DFT results

| crystal | space group | case | functional | remark | result |
|---|---|---|---|---|---|
| chalcopyrite BeGeP2 | - | T = 300 K | r²SCAN | - | phononic part of the thermal conductivity for heat flow along the crystallographic a axis 66 W/(m·K); κ_L,b 66 W/(m·K); phonon thermal conductivity parallel to c 70 W/(m·K) |
| CrZr3S8 | R-3m, no. 166 | T = 300 K | r2SCAN+rVV10 | metallic, and in good metals electrons carry most of the heat; the lattice part leaves out scattering by electrons, so may be too high | κ_L 5.1 W/(m·K); κ_L (isotopically pure) 5.1 W/(m·K); lattice thermal conductivity κ_L for 100 nm grains 3.0 W/(m·K); phonon thermal diffusivity D_ph 3.0 mm²/s; ρc_v 1.71 MJ/(m³ K); heat-capacity-weighted anharmonic phonon linewidth as a percentage of frequency 2.9 |
| BaB2Se4 | Cc, no. 9 | T = 300 K | r2SCAN+rVV10 | - | phononic part of the thermal conductivity for heat flow along the crystallographic a axis 0.83 W/(m·K); κ_L,b 0.59 W/(m·K); phonon thermal conductivity parallel to c 1.4 W/(m·K) |
| MnAl2SeS3 | P1 | at 600 K | r²SCAN | - | phononic part of the thermal conductivity for heat flow along the crystallographic a axis 3.7 W/(m·K); κ_L,b 3.8 W/(m·K); phonon thermal conductivity parallel to c 4.5 W/(m·K) |